First-principles data

LiC6 (P6/mmm, hexagonal) by DFT-r2SCAN -> computed energy gap 0.00 eV [lab value: band gap 0 eV (a metal, no gap)]
ordered In0.25Ga0.25Al0.5P (P-42m, tetragonal), Sn(In) center, 1/4 substitution by DFT-PBE -> ΔE_sub 1.28 eV
ordered W0.5Mo0.5SeTe (P-6m2, hexagonal), neutral V(W) center, periodic cell with 24 atoms by rev-vdW-DF2 -> average nearest-neighbor outward relaxation at the defect site 0.031 angstrom, maximum host-atom displacement Δr_max 0.097 angstrom
β-HgS (F-43m, cubic) by DFT (LDA) (remark: doubtful) -> isotropic aggregate VP 3.291 km/s, shear sound speed (polycrystalline) 1.366 km/s, Debye temperature ΘD from the average sound velocity 157.8 K [lab value: HgS (cinnabar, P3121): longitudinal speed of sound 2.4 km/s, transverse speed of sound 1.27 km/s; HgS (phase not stated): Debye temperature 152 K (calorimetric, extrapolated to 0 K)]
ordered ScIn0.5Ga0.5O3 (Cm, monoclinic), N(O) center (next to 1 Ga), 1/18 substitution by DFT-PBEsol (remark: doubtful: it includes the strain energy of another functional's geometry) -> ΔE_sub 5.10 eV
ordered Mg0.25Zn0.75O (R-3m, rhombohedral), N(O) center (next to 6 Zn), 1/16 substitution by HSEsol -> computed E_gap (HOMO-LUMO) 0.000 eV
Zn4Si3GeN8 (P1), C substituting for N (site 6 of 8), 1 in 16 by PBEsol+D3(BJ) -> net μ_spin per cell 1 μB, largest atomic spin magnetic moment 0.534 μB
NbSi7C8 (P3m1, trigonal), Ga(Si) center (site 6 of 7), Ga doping level: 4.76% by DFT-PBEsol -> near-Fermi-level density of states (DOS, window half-width ≈ 0.4 eV) 0.127 states/eV per atom